Computed values

Crystal & Symmetry & Theory & Average electron effective mass [m0] \\
\hline
Cs₅TlBr₆ (cesium thallium bromide) & C2/m & r2SCAN+rVV10 & 2.00 \\
Fr₄AgBr₃ (francium silver bromide) & Cmmm & r2SCAN+rVV10 & 0.56 \\
AlB₆O₁₈Sr₆Y & R3̄ & r²SCAN & 0.54 \\
Sr2Ni(BO3)2 & C2/m & r2SCAN+U & 17.00 \\
CsCuS₄ (cesium copper sulfide) & P2₁2₁2₁ & r2SCAN+rVV10 & 2.10 \\
B₂Ca₂CoO₆ & C2/m & r2SCAN+U & 46.00 \\
Li2AmBr6 & P-31m & r2SCAN+rVV10 & 6.00 \\
CeCd2MnO6 & P21/c & r2SCAN+U & 12.00 \\
TlMnPuCl₆ (thallium manganese plutonium chloride) & P3̄1c & r2SCAN+U+rVV10 & 45.00 \\
stannite-type silver zinc tin sulfide & - & r²SCAN & 0.16 \\
Bi₅FeTi₃O₁₅ (bismuth iron titanium oxide) & P2₁ & r2SCAN+U & 14.00 \\
HO₃SeTl & P1̄ & r²SCAN & 0.70 \\